First-principles data

Task: estimate the SOGGA11 result for CeCoGeH (space group P4/nmm).
Answer: formation enthalpy -0.53 eV atom⁻¹

Q: What does vdW-DF-cx give for In2AlPBi2 (space group I-4m2) (remark: doubtful: it includes the strain energy of another functional's geometry)?
A: The formation enthalpy is 0.04 eV atom⁻¹.

Task: estimate the MS2 result for CsCl-type PdAl.
Answer: formation enthalpy -0.91 eV atom⁻¹
Measurements on PdAl (phase not stated) find a formation enthalpy of -180 kJ/mol, or -0.95 eV/atom.

Q: What does r²SCAN+SOC give for Ag3 In1 Mg2 (space group No. 164) (remark: doubtful: it includes the strain energy of another functional's geometry)?
A: The formation enthalpy is -0.18 eV atom⁻¹.

Task: estimate the PBEsol result for C3 Mo2 Nb2 (space group No. 160) (4:4 superlattice).
Answer: formation enthalpy -0.34 eV atom⁻¹

Q: What does r2SCAN give for LiAuS (space group Cmcm)?
A: The formation enthalpy is -0.78 eV atom⁻¹.

Task: estimate the LDA result for Co3 Ni1 (space group No. 12) (remark: doubtful: it includes the strain energy of another functional's geometry).
Answer: formation enthalpy 0.03 eV atom⁻¹

Task: estimate the HSE06+D3(BJ) result for Hf2Sn2S2Se5Te (space group P3m1) (2 + 2 superlattice) (remark: doubtful: it includes the strain energy of another functional's geometry).
Answer: formation enthalpy -0.96 eV atom⁻¹

Q: What does PET-OMat-S (machine-learned potential) give for Ni2 Sb1 Sn1 (space group No. 38)?
A: The formation enthalpy is -0.15 eV atom⁻¹.

Task: estimate the PBEsol result for Hf2 Rh3 Ru1 Zr2 (space group No. 38) (1:1 superlattice).
Answer: formation enthalpy -0.78 eV atom⁻¹

Q: What does r2SCAN give for AgPtB (space group P-3m1) (4 + 4 superlattice)?
A: The formation enthalpy is 0.30 eV atom⁻¹.

Task: estimate the MS-PBEl result for Ag2 Al1 La1 Pb1 (space group No. 123) (2:2 superlattice) (remark: doubtful: it includes the strain energy of another functional's geometry).
Answer: formation enthalpy -0.37 eV atom⁻¹

Q: What does MACE-MPA-0 (machine-learned potential) give for Ca1 Ge1 Pd2 Si1 (space group No. 107)?
A: The formation enthalpy is -0.76 eV atom⁻¹.

Task: estimate the PET-OMAD-S (machine-learned potential) result for Al1 Re1 Si1 (space group No. 129).
Answer: formation enthalpy -0.51 eV atom⁻¹

Task: estimate the r²SCAN-L result for Ag1 Si1 Y1 (space group No. 194) (remark: doubtful: it includes the strain energy of another functional's geometry).
Answer: formation enthalpy -0.52 eV atom⁻¹

Q: What does OFR2 give for zircon ScVO₄ (remark: doubtful: it includes the strain energy of another functional's geometry)?
A: The formation enthalpy is -3.01 eV atom⁻¹.

Task: estimate the r2SCAN result for Fe3Pd4Ni (space group I4/mmm).
Answer: formation enthalpy -0.12 eV atom⁻¹

Task: estimate the r2SCAN result for H8 Sr1 Y2 (space group No. 123).
Answer: formation enthalpy -0.50 eV atom⁻¹

Q: What does PET-OMat-S+D3(BJ) (machine-learned potential) give for RbK2Cu3P2 (space group R-3m)?
A: The formation enthalpy is -0.30 eV atom⁻¹.

Q: What does MS-B86bl give for Pd2 Pt2 V1 (space group No. 83) (1:1 superlattice) (remark: doubtful: it includes the strain energy of another functional's geometry)?
A: The formation enthalpy is -0.35 eV atom⁻¹.

Task: estimate the WC result for Ca4 Cd1 Pb1 Sn1 (space group No. 166) (2:2 superlattice).
Answer: formation enthalpy -0.60 eV atom⁻¹

Task: estimate the PET-OMat-S (machine-learned potential) result for Au3 Cu1 In1 (space group No. 156).
Answer: formation enthalpy -0.03 eV atom⁻¹

Task: estimate the MS-B86bl result for Ni4Au (space group Immm) (remark: doubtful: it includes the strain energy of another functional's geometry).
Answer: formation enthalpy 0.07 eV atom⁻¹

Q: What does PET-OMat-S (machine-learned potential) give for Bi1 Mg2 Sb1 Sr2 (space group No. 107) (1:1 superlattice)?
A: The formation enthalpy is -0.65 eV atom⁻¹.